formula, case, functional, remark, result
bare Ta(110), "reaction Et* + H* → C2H6 (ligand's removal by adsorbed hydrogen; following C2H6 → Et* + H*), 1.23 nm² cell", r²SCAN+rVV10, not checked against measurements, "reaction energy to the separated products 1.80 eV; ΔE_rxn (adsorbed products, before desorption) 1.56 eV; energy required to desorb the gaseous product 0.24 eV"
reaction HfHCpN* → HfH(Cp)* + N* on Hf/N-terminated HfN(100), -, optB88-vdW//rev-vdW-DF2, this method puts whole depositions too far uphill, ΔEr (each adsorbed species calculated separately) 2.47 eV
cleavage of AlClI3* into AlClI2* + I* on a D0₂₃ ZrAl3(110) slab terminated by Al, -, r²SCAN+rVV10//rev-vdW-DF2, this method puts whole depositions too far uphill, ΔEr (each adsorbed species calculated separately) -1.36 eV
CH3O(a) → HCHO(a) + H(a) on Ti5Si3(0001)-Si/Ti, -, optB88-vdW//rev-vdW-DF2, not checked against measurements; the program warned about an electronic state, ΔEr (each adsorbed species calculated separately) -0.65 eV